DFT results

rhombohedral V2NbC2 (R-3m) by SevenNet-0 (machine-learned potential) (remark: without LO-TO splitting) => top zone-centre optical mode 537 cm^-1
monoclinic VHf2S4Te2 (C2/m) by rVV10 (remark: without LO-TO splitting) => top zone-centre optical mode 333 cm^-1
tetragonal In2PdIrBa (P4/nmm) by PET-OMat-S (machine-learned potential) (remark: without LO-TO splitting) => top zone-centre optical mode 161 cm^-1
CaMg2Cu2 (I4/mmm) by PBEsol (remark: without LO-TO splitting) => top zone-centre optical mode 298 cm^-1
monoclinic Mo4W3 (C2/m) by MACE-MPA-0 (machine-learned potential) (remark: without LO-TO splitting) => top zone-centre optical mode 237 cm^-1
monoclinic Zn2Cd3Te5 (Cm) by PBEsol (remark: without LO-TO splitting) => top zone-centre optical mode 179 cm^-1
Y4Zn3Sn (R-3m) by PET-OMAD-S (machine-learned potential) (remark: without LO-TO splitting) => top zone-centre optical mode 171 cm^-1
triclinic Cu2Au13 (P-1) by EAM (force field) (remark: without LO-TO splitting) => top zone-centre optical mode 159 cm^-1
tetragonal MoTi2Mg (P4/mmm) by optPBE-vdW (remark: without LO-TO splitting) => top zone-centre optical mode 281 cm^-1
hexagonal Al3PtY3Si2 (P-62m) by PBEsol (remark: without LO-TO splitting) => top zone-centre optical mode 342 cm^-1
orthorhombic CoIr6Ru5 (Immm) by PET-OMat-S (machine-learned potential) (remark: without LO-TO splitting) => top zone-centre optical mode 227 cm^-1
LaYIrGa (Amm2) by PBEsol (remark: without LO-TO splitting) => top zone-centre optical mode 197 cm^-1